Fe4 Ni2 Pt1 in P4/mmm, no. 123
functional: r2SCAN
states at Fermi level: 0.61 per eV per atom